| compound | case | theory | remark | result |
|---|---|---|---|---|
| Ti at the Σ13 (431)[-111] symmetric tilt grain boundary in fcc Cu | substituting for Cu, 3.07 solute atoms per nm² | PBEsol + Landauer transport | the same calculation in r2SCAN missed its lab check on pure metals' clean boundaries; may not be converged | segregation-induced change in GB specific resistance 0.356 fΩ m²; RA 0.496 fΩ m²; mean electron reflectance 36.5 %; area-normalized Landauer conductance 0.7348 ×10¹⁵ S/m² |
| interstitially dissolved C at the 53° asymmetric (12 -10 -2 3)/(-4 -6 10 13) grain boundary of hcp Ru | site ranked 24 of 123 by stability with a machine-learned interatomic potential (1 = most stable), 0.77 solute atoms/nm² | r²SCAN + Landauer transport | this method missed its lab check on pure metals' clean boundaries | segregation-induced change in GB specific resistance 0.019 fΩ m²; RA 0.805 fΩ m²; mean backscattering probability for electrons from the (12 -10 -2 3) grain 52.5 %; mean backscattering probability for electrons from the (-4 -6 10 13) grain 59.6 %; area-normalized Landauer conductance 0.6963 ×10¹⁵ S/m² |